Simulation summary

In dangling bond (backed by two P and one O) with Si in place of the In near the interface of HfO2 on In-terminated InP(001), 1.0 Å into the InP from interface 2, the lower cation-terminated (001) face of InP against HfO2; HISS (remark: one site in one model; one charge is only metastable; the same calculation in HSE06 missed its lab check); +2/0 trap level above the InP valence band edge: 1.92 eV